First-principles data

Formula, Symmetry, System, measured, Theory, Remark, Result
ordered Cd₀.₅Zn₀.₅Se₀.₅Te₀.₅, P3m1, (0001) in-plane biaxial strain of +0.5%, -, GGA-PBE, -, volume 30.3 Å³ per atom
SnSi₅C₆, P3m1, -, -, GGA-PBE, -, formation enthalpy 0.00 eV atom⁻¹
TaZrP2, P3m1, at 6 GPa, -, GGA-PBE, -, density of states within about 0.2 eV of the Fermi energy 0.909 states/eV per atom; average electron speed at the Fermi level 2.348 10⁵ m/s
ordered Sn₀.₂Si₀.₈C, P3m1, -1% axial strain in the [1-100] direction, -, GGA-PBE, -, unit-cell edge length a 3.175 Å; c-axis length 13.17 Å; ρ_calc 4.178 g/cm^3; mean NN distance 1.913 Å; shortest C–X distance (X in the first shell) 1.854 Å; longest C–neighbour distance in the first coordination sphere 2.061 Å
Cr₃FeO₆, R3, -, -, MACE-MPA-0 (machine-learned potential), -, shear modulus (VRH average) 78.85 GPa; VRH-averaged elastic modulus E 198.1 GPa; elastic tensor component C11 238.7 GPa; elastic tensor component C12 87.45 GPa; elastic tensor component C13 85.36 GPa; elastic tensor component C33 223.7 GPa
LaZnPO, P4/nmm, (100) in-plane biaxial strain of +0.5%, unstrained LaZnPO (P4/nmm): band gap 1.5 eV (approximate), HSE06@PBE, -, theoretical Eg^dir 1.468 eV
Ba₃ZrTi₂O₉, P4mm, -, -, rigid-ion Morse (force field), doubtful, volume 13.5 Å³ per atom
layered hexagonal AlN, P6₃/mmc, -2.4% axial strain in the [0001] direction, "unstrained AlN (hexagonal, P63mc): density 3.255 g/cm³ (298 K)", GGA-PBE, -, unit-cell edge length a 3.333 Å; c-axis length 4.087 Å; ρ_calc 3.462 g/cm^3; mean NN distance 1.925 Å; shortest N–X distance (X in the first shell) 1.925 Å; longest N–neighbour distance in the first coordination sphere 2.043 Å
ordered As₂Se₁.₅S₁.₅, -, "ultrathin sheet, ε = +4% along the shortest lattice translation, zero transverse strain", -, MACE-MPA-0 (machine-learned potential), -, "strain energy 2.632 meV atom⁻¹; in-plane uniaxial stress (+ tensile, − compressive) 0.391 N/m"
Ba₂SrTi₃O₉, Pm, (001) in-plane biaxial strain of -1.2%, -, GGA-PBEsol, -, hole effective mass mh* harmonically averaged over directions 1.178 m₀; strain energy 2.663 meV atom⁻¹; avg. in-plane stress (+ = tension) -2.861 GPa
Bi₂ScIn₃Sb₂Te₁₂, -, "ultrathin sheet, in-plane εxx = εyy = +3%", -, HSEsol, -, ionisation energy 5.63 eV
NaNiTe₂, C2/c, -, -, GGA-PBEsol, -, density of states within about 0.2 eV of the Fermi energy 0.741 states/eV per atom; spin polarization around the Fermi energy -17.04 %; maximum spin magnetic moment on a single atom 0.212 Bohr magnetons
CuSn₃O₄, P4mm, P = 3 GPa, -, GGA-PBE, -, volume 16.6 Å³ per atom
MgNi₂O₃, P-3m1, (0001) in-plane biaxial strain of -3%, -, PET-OMat-S (machine-learned potential), without LO-TO splitting, highest phonon wavenumber at q = 0 (without LO–TO splitting) 604 cm^-1
Ga2AlAs3, P3m1, +0.8% biaxial strain in the (0001) plane, -, GGA-PBE, -, volume 24.0 Å³ per atom
RuIr₂NiSi₈, Cm, in the unit cell of RuCo₂NiSi₈, -, GGA-PBE, -, density of states within about 0.4 eV of the Fermi energy 0.321 states/eV per atom